Simulation summary

FeGa3 [P42/mnm], neutral Fe vacancy, 32-atom cell by RPBE (remark: doubtful: the moment doesn't fit the electron count, so bands are partly filled on this k-mesh) → total magnetic moment per cell 1.372 μB, largest local spin magnetic moment μ_spin 0.707 μB